Computed values

We ran r²SCAN on Li3AgPCl(11-20) (R3m) (14.2 Å thin film) (remark: doubtful: it includes the strain energy of another functional's geometry) and found that its E_surf is -0.6 J/m2.

We ran GGA-PBE on the (110) surface of NbAs (I41md) (7.3 Å film) (remark: doubtful: it includes the strain energy of another functional's geometry) and found that its E_surf is 1.8 J/m2.

We ran r²SCAN on a (100) slab of PaSb2 (protactinium antimonide) (P4/nmm) (4.3 Å thin film) and found that its E_surf is 0.9 J/m2.

We ran PET-MAD-S 1.6 (machine-learned potential) on CGeSi6(11-20) (P3m1) (3.7 Å thin film) and found that its E_surf is 0.8 J/m2.